Simulation summary

* Li2Cd3GeTe3Se2S (P1): an optimally tuned hybrid with spin-orbit coupling calculated band gap 1.98 eV